{"compound": "rhombohedral Y7RuI12", "space_group": "R-3", "method": "HSE12s", "largest on-site spin moment [μ_B]": 0.140}